Computed values

ordered Sc0.875In0.125N [I4/mmm, no. 139] was studied in LDA (remark: doubtful: it includes the strain energy of another functional's geometry), where its heat of formation equals -2.08 eV/atom.